Simulation summary

| Compound | System | Theory | Remark | Isotropic ¹¹⁵In HFCC [MHz] | Principal value of A(¹¹⁵In) with the smallest magnitude [MHz] | ¹¹⁵In hyperfine coupling tensor principal component (intermediate in magnitude) [MHz] | Largest-magnitude eigenvalue of the In-115 hyperfine matrix [MHz] |
|---|---|---|---|---|---|---|---|
| amorphous InGaZnO4 | In atom (neighbours O at 2.06, 2.07, 2.17 and 2.21 Å; nearest metal In at 2.93 Å; 1.86 Å from the defect) with the most spin in its sphere at an O vacancy (charge +1; the missing O was bonded to 2 In and 1 Zn; nearest metals In at 1.9 Å, In at 1.9 Å, Zn at 2.9 Å, Zn at 3.4 Å and Ga at 3.6 Å) | LAK on r2SCAN geometries | not checked against measurements; a learned potential made the glass; the isotropic part lacks core polarization; this form is never the stable one in HSE06 | 2216 | 2125 | 2129 | 2395 |